Simulation summary

- RbB2NbO6 [R-3]: G0W0+BSE ground-state direct-exciton binding energy 1.207 eV, n_BSE(589 nm) 1.871; vs expt.: RbB2NbO6 (phase not stated): refractive index 1.802 (at 589 nm, greatest principal value)
- HfTi3O8 [C222, #21]: HSE06+BSE ground-state direct-exciton binding energy 0.502 eV, n_BSE(589 nm) 2.427
- HfW2O8 [P-3m1, #164], ε_biax = -1.6% in the (0001) plane: HSE06+BSE ground-state direct-exciton binding energy 1.324 eV, energy of the first bright exciton 4.079 eV, n_BSE(589 nm) 1.982
- MgHfO3 [Cmcm, #63]: HSE06+BSE ground-state direct-exciton binding energy 0.594 eV, n_BSE(589 nm) 2.107
- KCdPO4 [I-4]: G0W0+BSE ground-state direct-exciton binding energy 1.329 eV, energy of the first bright exciton 5.327 eV, n_BSE(589 nm) 1.558
- BaMgS2O8 [R-3, #148], ε_biax = -1.2% in the (10-10) plane: HSE06+BSE ground-state direct-exciton binding energy 1.132 eV, energy of the first bright exciton 7.163 eV, n_BSE(589 nm) 1.717
- GeS2 [P3_121, #152], ε_biax = +0.75% in the (0001) plane: HSE06+BSE ground-state direct-exciton binding energy 0.378 eV, energy of the first bright exciton 2.670 eV, n_BSE(589 nm) 2.803; vs expt.: unstrained GeS2 (amorphous): refractive index 2.2 (at 589 nm)
- Sr2AlNbO6 [I4/m, #87]: HSE06+BSE ground-state direct-exciton binding energy 0.749 eV, n_BSE(589 nm) 2.193
- RbInMo2O8 [P-3m1, #164]: HSE06+BSE ground-state direct-exciton binding energy 2.483 eV, energy of the first bright exciton 3.978 eV, n_BSE(589 nm) 1.804
- scheelite SrWO4 [I4_1/a, #88], under uniaxial strain of +1.6% in the [110] direction, other dimensions fixed: HSE06+BSE ground-state direct-exciton binding energy 1.830 eV, energy of the first bright exciton 4.571 eV, n_BSE(589 nm) 1.940; vs expt.: unstrained SrWO4 (I41/a): refractive index 1.8618 (at 589 nm, in the basal plane)
- SiH3Cl [Cmc2_1, #36], at a pressure of 4 GPa: HSE06+BSE ground-state direct-exciton binding energy 0.856 eV, energy of the first bright exciton 5.763 eV, n_BSE(589 nm) 1.907
- Rb2HOCl [P2_1/m, #11]: HSE06+BSE ground-state direct-exciton binding energy 1.230 eV, energy of the first bright exciton 4.026 eV, n_BSE(589 nm) 1.689